Computed values

* cation-codoped polar orthorhombic HfO2 containing Sr (6.25% of cation sites) and W (6.25% of cation sites), stress-free, one quasi-random Hf28Sr2W2O64 cell: r²SCAN+rVV10 mean net Bader charge of Sr 1.59 e, mean net Bader charge of Hf 2.73 e, mean net Bader charge of W 3.13 e, mean net Bader charge of O -1.34 e